Relaxed structures from a DFT study of ZrN (Fm-3m); in compression along [111]

They can include metastable forms, forms that only their symmetry keeps from distorting, and reference structures, such as a clean host or a free molecule. Many lattices were held, and may come from another functional.

The crystal (ZrN), relaxed in r2SCAN with its compressive strain held at 0.8% and its other strains free:
{"group": "R-3m", "cell": {"a": 3.251, "c": 7.88}, "sites": [["N", "3b", 0, 0, 0.5], ["Zr", "3a", 0, 0, 0]]}

The crystal (ZrN), relaxed in r2SCAN with its compressive strain held at 2% and its other strains free:
{"group": "R-3m", "cell": {"a": 3.262, "c": 7.784}, "sites": [["N", "3b", 0, 0, 0.5], ["Zr", "3a", 0, 0, 0]]}

The crystal (ZrN), relaxed in r2SCAN with its compressive strain held at 4% and its other strains free:
{"group": "R-3m", "cell": {"a": 3.283, "c": 7.626}, "sites": [["N", "3b", 0, 0, 0.5], ["Zr", "3a", 0, 0, 0]]}

The crystal (ZrN), relaxed in r2SCAN with its compressive strain held at 6% and its other strains free:
{"group": "R-3m", "cell": {"a": 3.302, "c": 7.467}, "sites": [["N", "3b", 0, 0, 0.5], ["Zr", "3a", 0, 0, 0]]}

The crystal (ZrN), relaxed in r2SCAN with its compressive strain held at 8% and its other strains free:
{"group": "R-3m", "cell": {"a": 3.322, "c": 7.308}, "sites": [["N", "3b", 0, 0, 0.5], ["Zr", "3a", 0, 0, 0]]}

The crystal (ZrN), relaxed in r2SCAN with its compressive strain held at 10% and its other strains free:
{"group": "R-3m", "cell": {"a": 3.345, "c": 7.149}, "sites": [["N", "3b", 0, 0, 0.5], ["Zr", "3a", 0, 0, 0]]}

The crystal (ZrN), relaxed in r2SCAN with its compressive strain held at 12% and its other strains free:
{"group": "R-3m", "cell": {"a": 3.37, "c": 6.99}, "sites": [["N", "3b", 0, 0, 0.5], ["Zr", "3a", 0, 0, 0]]}

The crystal (ZrN), relaxed in r2SCAN with its compressive strain held at 14% and its other strains free:
{"group": "R-3m", "cell": {"a": 3.396, "c": 6.831}, "sites": [["N", "3b", 0, 0, 0.5], ["Zr", "3a", 0, 0, 0]]}

The crystal (ZrN), relaxed in r2SCAN with its compressive strain held at 16% and its other strains free:
{"group": "R-3m", "cell": {"a": 3.424, "c": 6.672}, "sites": [["N", "3b", 0, 0, 0.5], ["Zr", "3a", 0, 0, 0]]}

The crystal (ZrN), relaxed in r2SCAN with its compressive strain held at 18% and its other strains free:
{"group": "R-3m", "cell": {"a": 3.455, "c": 6.513}, "sites": [["N", "3b", 0, 0, 0.5], ["Zr", "3a", 0, 0, 0]]}

The crystal (ZrN), relaxed in r2SCAN with its compressive strain held at 22% and its other strains free:
{"group": "R-3m", "cell": {"a": 3.532, "c": 6.196}, "sites": [["N", "3b", 0, 0, 0.5], ["Zr", "3a", 0, 0, 0]]}

The crystal (ZrN), relaxed in r2SCAN with its compressive strain held at 20% and its other strains free:
{"group": "R-3m", "cell": {"a": 3.492, "c": 6.355}, "sites": [["N", "3b", 0, 0, 0.5], ["Zr", "3a", 0, 0, 0]]}

The crystal (ZrN), relaxed in PBEsol with its compressive strain held at 0.8% and its other strains free:
{"group": "R-3m", "cell": {"a": 3.228, "c": 7.824}, "sites": [["N", "3b", 0, 0, 0.5], ["Zr", "3a", 0, 0, 0]]}

The crystal (ZrN), relaxed in PBEsol with its compressive strain held at 2% and its other strains free:
{"group": "R-3m", "cell": {"a": 3.24, "c": 7.729}, "sites": [["N", "3b", 0, 0, 0.5], ["Zr", "3a", 0, 0, 0]]}

The crystal (ZrN), relaxed in PBEsol with its compressive strain held at 4% and its other strains free:
{"group": "R-3m", "cell": {"a": 3.26, "c": 7.571}, "sites": [["N", "3b", 0, 0, 0.5], ["Zr", "3a", 0, 0, 0]]}

The crystal (ZrN), relaxed in PBEsol with its compressive strain held at 6% and its other strains free:
{"group": "R-3m", "cell": {"a": 3.281, "c": 7.413}, "sites": [["N", "3b", 0, 0, 0.5], ["Zr", "3a", 0, 0, 0]]}

The crystal (ZrN), relaxed in PBEsol with its compressive strain held at 8% and its other strains free:
{"group": "R-3m", "cell": {"a": 3.302, "c": 7.256}, "sites": [["N", "3b", 0, 0, 0.5], ["Zr", "3a", 0, 0, 0]]}

The crystal (ZrN), relaxed in PBEsol with its compressive strain held at 10% and its other strains free:
{"group": "R-3m", "cell": {"a": 3.324, "c": 7.098}, "sites": [["N", "3b", 0, 0, 0.5], ["Zr", "3a", 0, 0, 0]]}

The crystal (ZrN), relaxed in PBEsol with its compressive strain held at 12% and its other strains free:
{"group": "R-3m", "cell": {"a": 3.349, "c": 6.94}, "sites": [["N", "3b", 0, 0, 0.5], ["Zr", "3a", 0, 0, 0]]}

The crystal (ZrN), relaxed in PBEsol with its compressive strain held at 14% and its other strains free:
{"group": "R-3m", "cell": {"a": 3.376, "c": 6.782}, "sites": [["N", "3b", 0, 0, 0.5], ["Zr", "3a", 0, 0, 0]]}

The crystal (ZrN), relaxed in PBEsol with its compressive strain held at 16% and its other strains free:
{"group": "R-3m", "cell": {"a": 3.403, "c": 6.625}, "sites": [["N", "3b", 0, 0, 0.5], ["Zr", "3a", 0, 0, 0]]}

The crystal (ZrN), relaxed in PBEsol with its compressive strain held at 18% and its other strains free:
{"group": "R-3m", "cell": {"a": 3.434, "c": 6.467}, "sites": [["N", "3b", 0, 0, 0.5], ["Zr", "3a", 0, 0, 0]]}

The crystal (ZrN), relaxed in PBEsol with its compressive strain held at 22% and its other strains free:
{"group": "R-3m", "cell": {"a": 3.512, "c": 6.152}, "sites": [["N", "3b", 0, 0, 0.5], ["Zr", "3a", 0, 0, 0]]}

The crystal (ZrN), relaxed in PBEsol with its compressive strain held at 20% and its other strains free:
{"group": "R-3m", "cell": {"a": 3.472, "c": 6.309}, "sites": [["N", "3b", 0, 0, 0.5], ["Zr", "3a", 0, 0, 0]]}

The crystal (ZrN), relaxed in RPBE with its compressive strain held at 0.8% and its other strains free:
{"group": "R-3m", "cell": {"a": 3.274, "c": 7.936}, "sites": [["N", "3b", 0, 0, 0.5], ["Zr", "3a", 0, 0, 0]]}

The crystal (ZrN), relaxed in RPBE with its compressive strain held at 2% and its other strains free:
{"group": "R-3m", "cell": {"a": 3.286, "c": 7.84}, "sites": [["N", "3b", 0, 0, 0.5], ["Zr", "3a", 0, 0, 0]]}

The crystal (ZrN), relaxed in RPBE with its compressive strain held at 4% and its other strains free:
{"group": "R-3m", "cell": {"a": 3.305, "c": 7.68}, "sites": [["N", "3b", 0, 0, 0.5], ["Zr", "3a", 0, 0, 0]]}

The crystal (ZrN), relaxed in RPBE with its compressive strain held at 6% and its other strains free:
{"group": "R-3m", "cell": {"a": 3.326, "c": 7.52}, "sites": [["N", "3b", 0, 0, 0.5], ["Zr", "3a", 0, 0, 0]]}

The crystal (ZrN), relaxed in RPBE with its compressive strain held at 8% and its other strains free:
{"group": "R-3m", "cell": {"a": 3.345, "c": 7.36}, "sites": [["N", "3b", 0, 0, 0.5], ["Zr", "3a", 0, 0, 0]]}

The crystal (ZrN), relaxed in RPBE with its compressive strain held at 10% and its other strains free:
{"group": "R-3m", "cell": {"a": 3.368, "c": 7.2}, "sites": [["N", "3b", 0, 0, 0.5], ["Zr", "3a", 0, 0, 0]]}

The crystal (ZrN), relaxed in RPBE with its compressive strain held at 12% and its other strains free:
{"group": "R-3m", "cell": {"a": 3.394, "c": 7.04}, "sites": [["N", "3b", 0, 0, 0.5], ["Zr", "3a", 0, 0, 0]]}

The crystal (ZrN), relaxed in RPBE with its compressive strain held at 14% and its other strains free:
{"group": "R-3m", "cell": {"a": 3.42, "c": 6.88}, "sites": [["N", "3b", 0, 0, 0.5], ["Zr", "3a", 0, 0, 0]]}

The crystal (ZrN), relaxed in RPBE with its compressive strain held at 16% and its other strains free:
{"group": "R-3m", "cell": {"a": 3.448, "c": 6.72}, "sites": [["N", "3b", 0, 0, 0.5], ["Zr", "3a", 0, 0, 0]]}

The crystal (ZrN), relaxed in RPBE with its compressive strain held at 18% and its other strains free:
{"group": "R-3m", "cell": {"a": 3.48, "c": 6.56}, "sites": [["N", "3b", 0, 0, 0.5], ["Zr", "3a", 0, 0, 0]]}

The crystal (ZrN), relaxed in RPBE with its compressive strain held at 22% and its other strains free:
{"group": "R-3m", "cell": {"a": 3.56, "c": 6.24}, "sites": [["N", "3b", 0, 0, 0.5], ["Zr", "3a", 0, 0, 0]]}

The crystal (ZrN), relaxed in RPBE with its compressive strain held at 20% and its other strains free:
{"group": "R-3m", "cell": {"a": 3.518, "c": 6.4}, "sites": [["N", "3b", 0, 0, 0.5], ["Zr", "3a", 0, 0, 0]]}
